Within r2SCAN on r2SCAN+rVV10 geometries, one N2 molecule in densified a-SiO₂ (at one cell's lowest site, centred 2.97 Å from the nearest atom of the undisturbed glass, closest contact N to O 2.97 Å) (remark: not checked against measurements; the glass is a bond-switching model) is found to have a solution energy (relative to the free gas, negative if bound) of -0.02 eV.

One He atom in a-HfSiO₄ (at one cell's lowest site, centred 2.76 Å from the nearest atom of the undisturbed glass, closest contact He to O 2.76 Å) was studied in rev-vdW-DF2 on r2SCAN+rVV10 geometries (remark: not checked against measurements; a learned potential made the glass), where its solution energy (relative to the free gas, negative if bound) equals -0.03 eV.

Within r2SCAN, an extra Ir atom in hydrogenated amorphous silicon carbonitride (SiCN:H) with 39% H (charge +2, Fermi level at mid-gap, mean over cells' lowest sites) (remark: not checked against measurements; the glass is a bond-switching model; the glass settled further in some cells) is found to have an E_sol (ref. bulk Ir) of 4.82 eV and a solution energy relative to an isolated Ir atom of -2.28 eV.

I trapped at a vacancy of Cu in copper dialuminide (CuAl₂) [I4/mcm] (I next to 3 Cu and 10 Al, one Al atom moved from its own site to a site of Cu, including the vacancy's formation, I taken from HI with release of H2, removed Cu referred to the pure element) was studied in PBEsol on rescaled r2SCAN geometries (remark: not checked against measurements), where its dissolution energy neglecting zero-point vibrations equals 2.91 eV and its ΔE_sol (with r2SCAN ZPE correction) equals 2.92 eV.

One Kr atom in amorphous SiCN:H with a hydrogen content of 21 at.% (simulation cell Si₄₆N₃₂C₂₆H₂₈) (at one cell's lowest site, centred 2.54 Å from the nearest atom of the undisturbed glass, closest contact Kr to H 2.60 Å) was studied in rev-vdW-DF2 on r2SCAN+rVV10 geometries (remark: not checked against measurements; the glass is a bond-switching model), where its solution energy (relative to the free gas, negative if bound) equals -0.32 eV.

an K atom inserted into amorphous MgSiO₃ (charge +1, Fermi level at mid-gap, mean over cells' lowest sites) was studied in r2SCAN+rVV10 on r2SCAN geometries (remark: not checked against measurements; a learned potential made the glass; the glass settled further in some cells), where its E_sol (ref. bulk K) equals -2.57 eV and its solution energy relative to an isolated K atom equals -3.48 eV.

Within r2SCAN, F trapped at a vacancy of N in tungsten mononitride (WN) [Pm3̄m] (F next to 4 W and 8 N, including the vacancy's formation, F taken from F2 gas, removed N referred to the pure element) (remark: not checked against measurements) is found to have a dissolution energy neglecting zero-point vibrations of -1.41 eV and a dissolution energy including zero-point vibrational energy of -1.38 eV.

The Mg_{Ti} defect in titanium disilicide (TiSi₂) [Fddd] (rich limits set by the pure elements or spontaneous vacancies, ignoring other compounds) was studied in RPBE on r2SCAN geometries (remark: not checked against measurements), where its solution energy of Mg under Ti-rich conditions, relative to bulk Mg equals 2.88 eV and its solution energy of Mg under Si-rich conditions, relative to bulk Mg equals 1.33 eV.